crystal & system & functional & remark & result \\
\hline
interstitial oxygen near the HfO$_{2}$/Ge(001) heterointerface & 1.1 Å into the Ge from interface 1, the upper (001) face of Ge against HfO2, bonded to 2 Ge at charge +2, bonded to 1 Ge + 1 Hf at charge -2 & r2SCAN & one site in one model; one charge is only metastable; includes a wider rearrangement of the stack; not converged with the cell's size; the same calculation in HSE06 missed its lab check & thermodynamic transition level ε(+2/+1) relative to the Ge valence band maximum 0.56 eV; thermodynamic transition level ε(+1/0) relative to the Ge valence band maximum -0.30 eV \\
interstitial hydrogen near the GeO$_{2}$/Ge(111) heterointerface & 2.2 Å from interface 1 in a-GeO$_{2}$, bonded to 1 O for q = +1 and to 1 O for q = -1 & HISS & one site in one model; one charge is only metastable; the H stays a proton, with its electrons on the stack's own atoms; the same calculation in HSE06 missed its lab check & thermodynamic transition level ε(+1/0) relative to the Ge valence band maximum 1.05 eV \\